DFT results

formula & case & functional & remark & energy of adsorption before reaction, with negative values for bound states [eV] & energy of the separated products relative to the separated reactants [eV] & pre-desorption reaction energy, from separated reactants to adsorbed products [eV] & desorption energy of the gaseous product [eV] \\
\hline
SiO₂(101̄0) face of α-quartz with a vicinal silanol density of 7.6 per nm² & reaction O-H* + InMe3 → O-InMe2* + CH4 (first ligand exchange), slab model with a 1.31 nm² lateral cell & rev-vdW-DF2//r²SCAN+rVV10 & not checked against measurements & -0.60 & -1.97 & -2.12 & 0.15 \\